When InAuAs2 in C2/m is calculated with MACE-MPA-0 (machine-learned potential), the lowest ω_opt(Γ) (< 0 if imaginary) is 46.25 1/cm.